| crystal | space group | theory | result |
|---|---|---|---|
| Rb2SnCl4F2 | C2/m | r²SCAN+rVV10 | V<sub>zz</sub>(Cl) 16.1 ×10²¹ V/m²; η<sub>Q</sub>(Cl) 0.10; Cl quadrupolar coupling magnitude 31.7 MHz; max. NQR freq. (Cl) 15.9 MHz; V<sub>zz</sub>(F) 12.6 ×10²¹ V/m²; η<sub>Q</sub>(F) 0.14 |
| V<sub>2</sub>MnNi<sub>9</sub> | P4/mmm | DFT-r2SCAN | V<sub>zz</sub>(V) 0.66 ×10²¹ V/m²; η<sub>Q</sub>(V) 0.00; V quadrupolar coupling magnitude 0.830 MHz; max. NQR freq. (V) 0.178 MHz; V<sub>zz</sub>(Mn) 0.56 ×10²¹ V/m²; η<sub>Q</sub>(Mn) 0.00 |
| Fe3NiB2 | Fmm2 | DFT-r2SCAN | V<sub>zz</sub>(Ni) 1.51 ×10²¹ V/m²; η<sub>Q</sub>(Ni) 0.55; Ni quadrupolar coupling magnitude 5.90 MHz; max. NQR freq. (Ni) 3.09 MHz; V<sub>zz</sub>(B) 0.82 ×10²¹ V/m²; η<sub>Q</sub>(B) 0.33 |
| Th2CuC2 | I4/mmm | DFT-r2SCAN | V<sub>zz</sub>(Th) 60.1 ×10²¹ V/m²; η<sub>Q</sub>(Th) 0.00; Th quadrupolar coupling magnitude 4520 MHz; max. NQR freq. (Th) 1356 MHz; V<sub>zz</sub>(Cu) -9.93 ×10²¹ V/m²; η<sub>Q</sub>(Cu) 0.00 |
| Mg2TeSe | R-3m | DFT-r2SCAN | V<sub>zz</sub>(Mg) 0.015 ×10²¹ V/m²; η<sub>Q</sub>(Mg) 0.00; Mg quadrupolar coupling magnitude 0.074 MHz; max. NQR freq. (Mg) 0.022 MHz; V<sub>zz</sub>(Te) 7.47 ×10²¹ V/m²; η<sub>Q</sub>(Te) 0.00 |
| YTaRu<sub>2</sub> | P4/mmm | DFT-r2SCAN | V<sub>zz</sub>(Y) -3.05 ×10²¹ V/m²; η<sub>Q</sub>(Y) 0.00; V<sub>zz</sub>(Ta) -1.95 ×10²¹ V/m²; η<sub>Q</sub>(Ta) 0.00; Ta quadrupolar coupling magnitude 149 MHz; max. NQR freq. (Ta) 32.0 MHz |
| C<sub>8</sub>H<sub>5</sub>NO<sub>3</sub> | P2<sub>1</sub>/c | r²SCAN+rVV10 | V<sub>zz</sub>(N) 11.5 ×10²¹ V/m²; η<sub>Q</sub>(N) 0.82; N quadrupolar coupling magnitude 5.69 MHz; max. NQR freq. (N) 5.44 MHz |
| K2CeCu2S4 | C2/m | DFT-r2SCAN | V<sub>zz</sub>(K) -0.94 ×10²¹ V/m²; η<sub>Q</sub>(K) 0.27; K quadrupolar coupling magnitude 1.37 MHz; max. NQR freq. (K) 0.694 MHz; V<sub>zz</sub>(Cu) -1.11 ×10²¹ V/m²; η<sub>Q</sub>(Cu) 0.89 |